Calculated properties

Task: estimate the PBEsol result for KLi2Sb (R-3m, #166).
Answer: formation energy -0.56 eV/atom

Task: estimate the PET-MAD-S 1.6 (machine-learned potential) result for Ta3Nb2W (Cmmm, #65).
Answer: lowest optical phonon at the zone centre (negative if imaginary) 75.80 cm⁻¹

Task: estimate the rSCAN result for ordered Hf0.25Zr0.75C (Pm-3m, #221) (on the lattice of HfNb3C4).
Answer: density of states within about 0.2 eV of the Fermi level 0.117 states/eV per atom

Q: What does PET-OMat-S (machine-learned potential) give for IrNi2InB (P4/mmm, #123)?
A: The bulk modulus is 187 GPa.

Task: estimate the PBEsol result for ScCuOTe (P4/nmm, #129).
Answer: elastic Debye temperature 325.4 K

Q: What does r2SCAN give for TiNi2P2 (P-3m1, #164)?
A: The phonon-limited resistivity at 300 K is 21.6 μΩ cm.

Q: What does PBEsol give for Mg2Sc2Pd (I4/mmm, #139)?
A: The bulk modulus is 59 GPa.

Task: estimate the SevenNet-l3i5 (machine-learned potential) result for HfTiNbN3 (I4mm, #107).
Answer: volume 10.9 Å³/atom

Q: What does PBEsol give for Tl3VSe4 (I-43m, #217)?
A: The lowest optical phonon at the zone centre (negative if imaginary) is 29.95 cm⁻¹, the mean electronic relative permittivity is 10.09, the long-wavelength refractive index (mean over directions) is 3.176 and the birefringence (extraordinary less ordinary index) is 0.000.

Task: estimate the PET-OMat-S (machine-learned potential) result for BiMoN3 (Cmcm, #63) (-2% biaxial strain in the (001) plane).
Answer: volume 14.3 Å³/atom

Q: What does PBEsol give for LN-type zinc metatitanate (-3% biaxial strain in the (0001) plane)?
A: The energy relative to the unstrained cell is 22.50 meV/atom and the mean in-plane stress, positive in tension is -11.97 GPa.

Q: What does PBEsol give for RbMgBiCl6 (P312, #149)?
A: The bulk modulus is 15 GPa.

Q: What does r2SCAN give for Mg3Y2La (P4/mmm, #123)?
A: The volume is 28.9 Å³/atom.

Task: estimate the r2SCAN result for K2NaSc3Se6 (Cm).
Answer: formation energy -1.85 eV/atom

Task: estimate the EAM (force field) result for Zr2PdAl3 (R-3m, #166) (-1.5% uniaxial strain along [1-100]) (remark: doubtful: it relaxed to a cell whose proportions differ from the given one's by over 8%).
Answer: energy relative to the unstrained cell 1.234 meV/atom and uniaxial stress, positive in tension -1.473 GPa

Task: estimate the PBEsol result for Ga3BP3Bi (Amm2, #38) (remark: doubtful: the gap is so narrow that the bands may be inverted).
Answer: mean electron effective mass 0.16 m_e